crystal, system, theory, remark, result
reaction Al(Me-amd)(CH3)2* → Al(Me-amd)(CH3)* + CH3* on Rh(111), "Me-amd: N,N'-dimethylacetamidinate", RPBE//rev-vdW-DF2, -, reaction barrier measured from the adsorbed reactant 0.43 eV; ETS relative to the gas-phase reactant 0.31 eV
amorphous InGaZnO4 of low density (5.24 g/cm³), "O atom (bonded to 2 In and 1 Ga; to 3 In and 1 Ga without the defect; 2.87 Å from the defect) at an O vacancy holding one H (charge -1; as H on metal; the missing O was bonded to 2 In and 1 Ga; nearest metals In at 1.6 Å, In at 2.0 Å, In at 2.9 Å, In at 3.5 Å and Ga at 3.5 Å)", r2SCAN, "such values missed their lab check; a learned potential made the glass; metals trap two of the electrons, and in HSE06 such forms are almost never as stable as charge +1", ¹⁷O C_Q 4.43 MHz; EFG tensor asymmetry 0.30
pristine am-Al2O3 surface, surface Al atom (bonded to 3 O; 0.5 Å below the surface's top heavy atom), r2SCAN on r2SCAN+rVV10 geometries, "one small patch, and a learned potential made the glass", initial-state Bader charge of Al (no core hole) 2.44 e; Bader charge of Al with the core hole (hole charge included) 2.86 e
InAs (space group F-43m) doped with 6.6×10²⁰ cm⁻³ Ge occupying 3.7% of the As sublattice, "periodically repeated neutral impurity, at the pure host's r2SCAN+rVV10 lattice constants, SOC not included", TASK on r2SCAN geometries, not checked against measurements, "shift of the valence band maximum on doping, referenced to the host atomic cores 0.159 eV; band-unfolding weight of the VBM state 88 %; Ge share of the VB edge 9.8 %; CBM shift upon doping, with host-core alignment 0.085 eV; spectral weight PKm(k) of the conduction band edge state 98 %; Ge contribution to the conduction band minimum 1.6 %"